Computed values

crystal	space group	case	method	remark	result	experiment
CuInAlO4	R3m	neutral Al-on-Cu antisite, 28-atom cell, from the pure elements	SevenNet-l3i5 (machine-learned potential)	-	formation enthalpy -6.32 eV	-
CdMnSSe	#160	(112̄0) surface, film thickness 3.8 Å	PBEsol	not the ground state	γ_surf 0.34 J/m2	-
L12 PdAu3	Pm-3m	-	r2SCAN	-	DOS near E_F (about ±0.4 eV) 0.333 states/eV per atom; enthalpy of mixing ΔH_mix with respect to pure Fm3̄m palladium and Fm3̄m gold -91.00 meV atom⁻¹	-
ordered ZnS₀.₅Se₀.₅	#156	P_S center (site 4 of 4), 25% P doping	PBEsol	-	length of lattice vector a 3.865 Å; length of lattice vector c 25.74 Å; average distance from the dopant site to its 4 nearest neighbors 2.359 Å; relative change in volume per atom 0.060 %	-
ZrTaN₂ (zirconium tantalum nitride)	#12	(010) surface, film thickness 6.1 Å	r2SCAN	-	workfunction 3.82 eV	-
MgSiN2	R-3m	(11-20) surface, 8.5 Å film	r2SCAN	-	calculated bandgap energy 2.93 eV	bulk MgSiN2 (Pna21): band gap = 5.6 eV (X-ray emission and absorption)
Ge₃Si₂C₃	#156	(112̄0) surface, film thickness 4.9 Å	PBE	-	calculated bandgap energy 0.00 eV	-
ordered Hf₀.₂₅Zr₀.₇₅S₂	#1	neutral Fᵢ center, 24-atom supercell	HSE06@PBE	doubtful	calculated largest energy gap near the Fermi level 0.791 eV	-
RhCo3Ni	Imm2	-	MACE-MPA-0 (machine-learned potential)	-	volume per atom 11.8 Å³ per atom	-
MnNiAs2O6	R3m	-	WC	-	m_e* 0.73 m₀	-
Si₃GeSn₂	#44	-	r2SCAN	doubtful: it includes the strain energy of another functional's geometry	ΔE_f 0.14 eV atom⁻¹	-
BiSb₅Te₉	#8	two-dimensional (2D) nanosheet, 1L	PBE+D3(BJ)	-	ionization energy 4.97 eV	-
NbSnS₄ (niobium tin sulfide)	#10	-	PBE	doubtful: it includes the strain energy of another functional's geometry	ΔE_f -0.57 eV atom⁻¹	-
calcium fluoride	#225	(111) surface, film thickness 12.7 Å	WC	doubtful: it includes the strain energy of another functional's geometry	γ_surf 0.44 J/m2	surface energy = 0.45 J/m² ((111) face, 298 K)
Pd	-	(111) film, about 13 Å thick	PBE	-	calculated bandgap energy 0.00 eV	-
Cr₂AlAs (chromium aluminum arsenide)	#4	(100) surface, film thickness 9.3 Å	PBEsol	doubtful	magnetic moment per atom 0.13 Bohr magnetons per atom	-